Computed values

We ran r²SCAN on Pt₅Mn₃ (221) [Cmmm] and found that its r²SCAN adsorption energy of CO is -1.621 eV.

We ran r²SCAN on Al₂GeTe (110) [I4̄2d] (slab: large) and found that its r²SCAN adsorption energy of CO is -0.61 eV.

We ran r²SCAN on GaDy₂Si (010) [P2₁/m] and found that its r²SCAN adsorption energy of CO is -2.19 eV.

We ran r²SCAN on the (001) surface of Zr3Te2 [I4/mmm] and found that its r²SCAN adsorption energy of CO is -0.55 eV.

When InTi₂N (101̄0) [P6₃/mmc] is calculated with r²SCAN, the r²SCAN adsorption energy of CO is -1.634 eV.

We ran r²SCAN on TaZrC₂ (101̄4) [R3̄m] and found that its r²SCAN adsorption energy of CO is -0.769 eV.

When GaTiCu₂ (110) [Fm3̄m] (slab: large) is calculated with r²SCAN, the r²SCAN adsorption energy of CO is -2.632 eV.

When the (210) surface of ZrMnAs [Pnma] is calculated with r²SCAN, the r²SCAN adsorption energy of CO is -1.91 eV, the r²SCAN adsorption energy of C is 2.20 eV and the r²SCAN adsorption energy difference ΔE_C − ΔE_CO is 4.11 eV.

We ran r²SCAN on TiZr₂N (0001) [P6₃/mmc] (slab: large) and found that its r²SCAN adsorption energy of CO is -4.098 eV.

We ran r²SCAN on the (01-18) surface of HfTaC2 [R-3m] and found that its r²SCAN adsorption energy of CO is -0.953 eV.

We ran r²SCAN on Ag₄SbSe₅ (001) [I4/m] and found that its r²SCAN adsorption energy of CO is -0.27 eV.

When Rh₃Ni₂ (201̄) [C2/m] (slab: large) is calculated with r²SCAN, the r²SCAN adsorption energy of CO is -2.141 eV.

When Bi₂PtSr (101) [P4/nmm] (slab: large) is calculated with r²SCAN, the r²SCAN adsorption energy of CO is -1.19 eV.

We ran r²SCAN on Zr₅C₄O (0001) [R3̄m] and found that its r²SCAN adsorption energy of CO is -1.721 eV.

When Nb₄SiC₃ MAX phase (101̄0) is calculated with r²SCAN, the r²SCAN adsorption energy of CO is -1.409 eV.

We ran r²SCAN on Au₃Pt₂ (0001) [R3̄m] (slab: large) and found that its r²SCAN adsorption energy of CO is -0.497 eV.